First-principles data

* Ta2ReMoSe8 (P3m1, No. 156): vdW-DF-cx (remark: doubtful: it includes the strain energy of another functional's geometry) enthalpy of formation -0.58 eV atom⁻¹
* GaScN2 (P3m1): optB88-vdW enthalpy of formation -1.19 eV atom⁻¹